First-principles data

PET-OMAD-S (machine-learned potential) run on RuCo2Si3 [P4/mmm, #123] finished: lowest Γ-point phonon frequency excluding acoustic modes (imaginary reported as negative) = 108.5 cm-1
HSE06 run on AuCu4In [F-43m, #216] (remark: without LO-TO splitting) finished: highest Γ-point phonon frequency = 295 cm-1